Sn2RhNiCo2Mn2 [P-4m2] was studied in r2SCAN, where its net moment equals 1.38 μB/atom.
GaGe2Sb [I-42d] was studied in HSE06, where its computed least direct gap equals 0.41 eV and its computed band gap with spin-orbit coupling equals 0.27 eV.
Within r2SCAN, the La4Ca5Ge10 (001) surface [Amm2] is found to have a surface energy of 0.54 J/m2.
Within r2SCAN, Os4Ti3Ge [Im-3m] is found to have a net moment of 0.00 μB/atom.
The (010) surface of Nb2Fe2GeSi [Pmc21] was studied in r2SCAN, where its work function equals 4.23 eV.
Within r2SCAN, Al3Cu2Ni [R3m] is found to have a net moment of 0.00 μB/atom.
Within r2SCAN, the (213) surface of Ni5ZnIn2N2 [I4/mmm] (no spin) is found to have a surface energy of 0.72 J/m2.
Within r2SCAN, ScCuBaS3 [Cmcm] is found to have a density of 4.43 g/cm³, an energy above competing phases of -67 meV/atom and a cohesive energy of 5.03 eV/atom.
Sn2Al3Ru8Ta3 [Pm-3m] was studied in r2SCAN, where its net moment equals 0.00 μB/atom.
NbMo2Au2 [I4/mmm] was studied in vdW-DF-cx, where its volume equals 16.4 Å³/atom.
CuAcAs2 [Imm2] was studied in r2SCAN+rVV10, where its shear modulus equals 47 GPa and its Young's modulus equals 117 GPa.
Within r2SCAN, CsTeOF5 [P1] is found to have an energy of formation of -2.27 eV/atom.